crystal	space group	case	functional	remark	result
monoclinic Sc2GeO5	C2/c, no. 15	uniaxial [010] strain of +2%	r²SCAN	-	energy relative to the unstrained cell 2.937 meV/atom; uniaxial stress, positive in tension 3.721 GPa
hexagonal Ba2Zn2GeSn	P-6m2, no. 187	uniaxial [0001] strain of +1.5%	SevenNet-l3i5 (machine-learned potential)	-	volume 30.8 Å³/atom
In3GaAl2Sb5P	Cm	-	PBEsol+D3(BJ)	-	calculated smallest direct gap 0.195 eV
AlGaSb2O8	Cm	-	GGA-PBEsol	doubtful	hole mass (harmonic mean over directions) 5.250 m_e